With DFT-HSE06, we obtain for HfNb2Mn in Immm a lowest zone-centre optic mode frequency (negative when imaginary) of 116.2 1/cm.